{"compound": "monoclinic ScAl3N4(010) [wurtzite (11-20)]/trigonal ZrSe2(0001)", "method": "r2SCAN+rVV10", "work of separation per unit area [J/m²]": 0.41, "shortest interatomic distance across the interface [Å]": 2.72, "interfacial dipole energy [eV]": -0.50}
{"compound": "cubic Pd3Sn(100)/α-MoB(001)", "method": "r2SCAN+rVV10", "work of separation per unit area [J/m²]": 3.89, "shortest interatomic distance across the interface [Å]": 2.03, "ΔΦ (Pd3Sn relative to MoB) [eV]": 0.33}
{"compound": "cubic PdCu3(100)/trigonal HfS2(0001)", "method": "r2SCAN+rVV10", "remark": "this method failed a lab check: work of separation", "work of separation per unit area [J/m²]": 1.17}
{"compound": "hexagonal V2AlC(0001)/orthorhombic AlInN2(100) [wurtzite (11-20)]", "method": "r2SCAN+rVV10", "remark": "this method failed a lab check: work of separation", "work of separation per unit area [J/m²]": 3.30}
{"compound": "orthorhombic Cu3Sn(100)/rhombohedral RbErS2(10-14)", "method": "r2SCAN+rVV10", "remark": "this method failed a lab check: work of separation", "work of separation per unit area [J/m²]": 0.59}
{"compound": "α-CdP2(100)/orthorhombic NdGaO3(100)", "method": "r2SCAN+rVV10", "work of separation per unit area [J/m²]": 1.04, "shortest interatomic distance across the interface [Å]": 2.25, "interfacial dipole energy [eV]": 0.20}
{"compound": "P63/mmc InGaO3(10-12) on P-4m2 HgCdTe2(001) [zincblende (100)]", "method": "r2SCAN+rVV10", "work of separation per unit area [J/m²]": 0.43, "shortest interatomic distance across the interface [Å]": 2.55, "interfacial dipole energy [eV]": 0.92}
{"compound": "fluorite CaF2(111)/rhombohedral SbI3(0001)", "method": "r2SCAN+rVV10", "work of separation per unit area [J/m²]": 0.21, "shortest interatomic distance across the interface [Å]": 3.21, "interfacial dipole energy [eV]": 0.08}
{"compound": "cubic LaSn3(110)/cubic CdTe(110)", "method": "r2SCAN+rVV10", "remark": "this method failed a lab check: work of separation", "work of separation per unit area [J/m²]": 1.08}
{"compound": "ZrO2(101) (tetragonal zirconia structure) with an Os(0001) overlayer", "method": "r2SCAN+rVV10", "remark": "this method failed a lab check: a work of adhesion's change between two substrates", "interface separation energy [J/m²]": 1.54, "min(W_sep, 2γ_metal) [J/m²]": 1.54, "Young–Dupré contact angle [deg]": 125}
{"compound": "orthorhombic TiGe2(111)/tetragonal CuAlS2(101)", "method": "r2SCAN+rVV10", "remark": "this method failed a lab check: work of separation", "work of separation per unit area [J/m²]": 0.86}
{"compound": "hexagonal C(0001)/hexagonal LaGa2(0001)", "method": "r2SCAN+rVV10", "work of separation per unit area [J/m²]": 1.90, "shortest interatomic distance across the interface [Å]": 2.83, "ΔΦ (C relative to LaGa2) [eV]": 0.91}